Computed values

Task: estimate the rev-vdW-DF2 result for Al(acac)(CH3)(ads) on Rh(111) (acac: acetylacetonate).
Answer: minimum adsorbate–surface Al–Rh distance 2.60 Å, minimum adsorbate–surface C–Rh distance 2.17 Å, minimum adsorbate–surface O–Rh distance 2.14 Å, aluminum–carbon bond length in the adsorbate 1.96 Å, largest C-C bond length inside the adsorbate 1.51 Å and maximum Al–O bond distance in the adsorbate 1.86 Å

Task: estimate the rev-vdW-DF2 result for Al(CH3CH(CH2)CH3)2(CH2CHCH2) adsorbed on Al/Rh-terminated RhAl(110) (remark: a bond is so stretched that an adsorbate may be little more than its pieces).
Answer: minimum adsorbate–surface Al–Rh distance 2.50 Å, shortest bond from adsorbate Al to surface Al 2.98 Å, minimum adsorbate–surface C–Rh distance 2.21 Å, aluminum–carbon bond length in the adsorbate 2.01 Å and largest C-C bond length inside the adsorbate 1.54 Å